{"compound": "Ca2Co2CuO5", "space_group": "Amm2", "method": "r2SCAN", "remark": "doubtful", "density of states within about 0.2 eV of the Fermi level [states/eV per atom]": 0.241, "spin polarisation near the Fermi level [%]": -48.58}
{"compound": "rhombohedral Sb₄O₃", "space_group": "R-3m", "method": "r2SCAN+rVV10", "density of states within about 0.2 eV of the Fermi level [states/eV per atom]": 0.241}
{"compound": "trigonal VTi₂Si₂C₅", "space_group": "P3m1", "system": "+3% biaxial strain parallel to (11-20), zero out-of-plane strain", "method": "PBEsol", "density of states within about 0.2 eV of the Fermi level [states/eV per atom]": 0.523, "spin polarisation near the Fermi level [%]": 26.97, "largest spin moment on one atom [μB]": 0.314, "mean in-plane stress, positive in tension [GPa]": 11.78}
{"compound": "RuPt2Ni2Ga5", "space_group": "P4mm", "system": "at 6 GPa", "method": "LDA", "density of states within about 0.2 eV of the Fermi level [states/eV per atom]": 0.413}
{"compound": "Ga2AsSb", "space_group": "R3m", "method": "r2SCAN", "density of states within about 0.2 eV of the Fermi level [states/eV per atom]": 0.022}
{"compound": "monoclinic LiS₈", "space_group": "Cm", "method": "PBEsol", "density of states within about 0.2 eV of the Fermi level [states/eV per atom]": 0.189}
{"compound": "WC-type molybdenum monocarbide", "method": "r2SCAN", "density of states within about 0.2 eV of the Fermi level [states/eV per atom]": 0.196, "mean Fermi velocity [10⁵ m/s]": 5.823, "shear modulus (Hill average) [GPa]": 251.3, "Young's modulus (Hill average) [GPa]": 612.8, "elastic constant C11 [GPa]": 642.1, "elastic constant C12 [GPa]": 226.5}
{"compound": "tetragonal Ba₂Cd₄InSi₃", "space_group": "P-4m2", "method": "HISS", "density of states within about 0.2 eV of the Fermi level [states/eV per atom]": 0.238}
{"compound": "tetragonal YbMn₂Sn₂", "space_group": "I4/mmm", "method": "r2SCAN", "remark": "not the ground state; 4f moments left out", "density of states within about 0.2 eV of the Fermi level [states/eV per atom]": 0.439, "spin polarisation near the Fermi level [%]": -11.96, "largest spin moment on one atom [μB]": 4.014}
{"compound": "trigonal CoPtNiSi₆", "space_group": "P3m1", "method": "SCAN", "density of states within about 0.2 eV of the Fermi level [states/eV per atom]": 0.164}
{"compound": "tetragonal Ti₇Cr", "space_group": "I4/mmm", "method": "HSE12s", "density of states within about 0.2 eV of the Fermi level [states/eV per atom]": 1.264}
{"compound": "orthorhombic Cr₃Fe", "space_group": "Cmcm", "system": "biaxially strained by -2.4% in the (001) plane", "method": "r2SCAN", "remark": "doubtful: the cells may be in different spin or electronic states, so their differences needn't come from the stated change", "density of states within about 0.2 eV of the Fermi level [states/eV per atom]": 0.838}
{"compound": "trigonal VZrS₂Se₂", "space_group": "P-3m1", "system": "pressure: 1 GPa", "method": "LDA (VWN)", "remark": "doubtful: the average over energy may be far from the value at the Fermi level itself, and can even change the other way", "density of states within about 0.2 eV of the Fermi level [states/eV per atom]": 0.402, "spin polarisation near the Fermi level [%]": 23.31}
{"compound": "orthorhombic cobalt monoboride", "space_group": "Pnma", "system": "sheared by +4.5% between the [100] and [010] axes", "method": "optB88-vdW", "remark": "doubtful: the average over energy may be far from the value at the Fermi level itself, and can even change the other way", "density of states within about 0.2 eV of the Fermi level [states/eV per atom]": 0.197}
{"compound": "L12 TiAl3", "space_group": "Pm-3m", "system": "-1.5% biaxial strain in the (001) plane", "method": "MN15-L", "density of states within about 0.2 eV of the Fermi level [states/eV per atom]": 0.527, "mean Fermi velocity [10⁵ m/s]": 5.494}
{"compound": "Zr4Ir2Co", "space_group": "R-3m", "system": "-1% biaxial strain in the (0001) plane", "method": "PBEsol", "density of states within about 0.2 eV of the Fermi level [states/eV per atom]": 0.718, "spin polarisation near the Fermi level [%]": 20.49, "largest spin moment on one atom [μB]": 0.874, "energy relative to the unstrained cell [meV/atom]": 1.819, "mean in-plane stress, positive in tension [GPa]": -1.489}
{"compound": "orthorhombic ordered ScMn₂Si₀.₅Ge₀.₅C", "space_group": "Amm2", "system": "sheared by +2.25% between the [100] and [001] axes", "method": "PBEsol", "density of states within about 0.2 eV of the Fermi level [states/eV per atom]": 0.636, "spin polarisation near the Fermi level [%]": 1.94, "largest spin moment on one atom [μB]": 1.078, "energy relative to the unstrained cell [meV/atom]": 1.483, "shear stress [GPa]": 1.679}
{"compound": "Ir3Co2", "space_group": "Cmmm", "method": "AM05", "density of states within about 0.2 eV of the Fermi level [states/eV per atom]": 1.184, "spin polarisation near the Fermi level [%]": -3.91, "largest spin moment on one atom [μB]": 1.515}
{"compound": "rhombohedral NiSbSn", "space_group": "R-3m", "method": "HSE06", "density of states within about 0.2 eV of the Fermi level [states/eV per atom]": 0.399}
{"compound": "rhombohedral HgBe₃S₃Te", "space_group": "R3m", "method": "PBEsol", "density of states within about 0.2 eV of the Fermi level [states/eV per atom]": 0.212, "elastic constant C11 [GPa]": 126.9, "elastic constant C12 [GPa]": 50.78, "elastic constant C13 [GPa]": 8.56, "elastic constant C33 [GPa]": 44.63, "elastic constant C44 [GPa]": -7.89}
{"compound": "Ga2Al2BSb5", "space_group": "R3m", "method": "HLE17", "density of states within about 0.2 eV of the Fermi level [states/eV per atom]": 0.035}
{"compound": "rhombohedral SrHfSb₂", "space_group": "R-3m", "method": "r2SCAN", "density of states within about 0.2 eV of the Fermi level [states/eV per atom]": 0.171, "mean Fermi velocity [10⁵ m/s]": 5.713}
{"compound": "monoclinic Ti₆Bi₂O", "space_group": "C2/m", "method": "HSE06", "density of states within about 0.2 eV of the Fermi level [states/eV per atom]": 0.533}
{"compound": "tetragonal Pt₈Cu", "space_group": "I4/mmm", "method": "PBEsol", "density of states within about 0.2 eV of the Fermi level [states/eV per atom]": 1.288, "shear modulus (Hill average) [GPa]": 85.67, "Young's modulus (Hill average) [GPa]": 232.9, "elastic constant C11 [GPa]": 401.9, "elastic constant C12 [GPa]": 192.2, "elastic constant C13 [GPa]": 235.7}
{"compound": "rhombohedral Ti₅Ga₂C₃", "space_group": "R-3m", "method": "r2SCAN", "density of states within about 0.2 eV of the Fermi level [states/eV per atom]": 0.298}
{"compound": "tetragonal Co₄PdSi₅", "space_group": "P4/m", "method": "HSE06", "density of states within about 0.2 eV of the Fermi level [states/eV per atom]": 0.217, "spin polarisation near the Fermi level [%]": -20.53, "largest spin moment on one atom [μB]": 0.869}
{"compound": "orthorhombic Y₄Al₅Zn", "space_group": "Amm2", "system": "under uniaxial strain of -0.5% in the [100] direction", "method": "PBEsol", "density of states within about 0.2 eV of the Fermi level [states/eV per atom]": 0.784, "energy relative to the unstrained cell [meV/atom]": 0.246, "uniaxial stress, positive in tension [GPa]": -0.639}
{"compound": "monoclinic Ni₃Au₃Sn₂", "space_group": "Pm", "method": "r2SCAN", "density of states within about 0.2 eV of the Fermi level [states/eV per atom]": 0.496}
{"compound": "tetragonal Mg₄Pd₃In", "space_group": "P4/mmm", "system": "under uniaxial strain of +1.2% in the [001] direction", "method": "optB88-vdW", "density of states within about 0.2 eV of the Fermi level [states/eV per atom]": 0.317}
{"compound": "cubic WMg₆", "space_group": "Fm-3m", "method": "MS-PBEl", "density of states within about 0.2 eV of the Fermi level [states/eV per atom]": 1.085}
{"compound": "orthorhombic Ca₃LaSe₄", "space_group": "Cmmm", "system": "under uniaxial strain of -2.25% in the [010] direction", "method": "vdW-DF-cx", "density of states within about 0.2 eV of the Fermi level [states/eV per atom]": 0.276}
{"compound": "RuNiCu", "space_group": "Imm2", "method": "SCAN", "density of states within about 0.2 eV of the Fermi level [states/eV per atom]": 1.338, "mean Fermi velocity [10⁵ m/s]": 2.218}